Calculated properties

With r2SCANh, we obtain for orthorhombic MgAl2S4 (space group Pnma) a net spin moment of 0.00 μ_B/atom.
Calculations on trigonal La2HfO4 (space group P3m1) with r2SCAN+rVV10 (remark: the magnetic order is undecided) yield a net spin moment of 0.07 μ_B/atom.
With r2SCAN+U, we obtain for orthorhombic Li3MgNiCrMo2O8 (space group C222) a net spin moment of 0.00 μ_B/atom.
With r2SCAN, we obtain for WIr3Si4 (space group Pmc21) a net spin moment of 0.00 μ_B/atom.
Calculations on tetragonal K2TlBi2F10 (space group P4/mbm) with r2SCAN yield a net spin moment of 0.00 μ_B/atom.
With r2SCAN+U, we obtain for NaCuMnGeO4 (space group I-4) a net spin moment of 0.00 μ_B/atom.
Calculations on triclinic Ni2MoO6 (space group P1) with r2SCAN+U yield a net spin moment of 0.00 μ_B/atom.
With r2SCAN+rVV10, we obtain for α-AgGaO2 (space group R-3m) a net spin moment of 0.00 μ_B/atom.
Calculations on hexagonal Y3ScSi3 (space group P6_3/mcm) with r2SCAN yield a net spin moment of 0.00 μ_B/atom.
Calculations on Mn3RuGaSb5 (space group P3m1) with r2SCAN+rVV10 yield a net spin moment of 0.75 μ_B/atom.
With r2SCAN, we obtain for ThCr2Si2-type BaRu2As2 (space group I4/mmm) a net spin moment of 0.00 μ_B/atom.
With r2SCAN+rVV10, we obtain for orthorhombic Fe2RuP4 (space group Pmn2_1) a net spin moment of 0.00 μ_B/atom.
Calculations on orthorhombic CuGaGeP3 (space group Pnnm) with r2SCAN+rVV10 yield a net spin moment of 0.00 μ_B/atom.
Calculations on trigonal CdGaBiSe (space group P3m1) with r2SCAN+D4 yield a net spin moment of 0.00 μ_B/atom.
Calculations on triclinic Hf4Zr3N (space group P1) with r2SCAN yield a net spin moment of 0.00 μ_B/atom.
With r2SCAN+U, we obtain for orthorhombic Cr2NbO6 (space group Fdd2) a net spin moment of 0.56 μ_B/atom.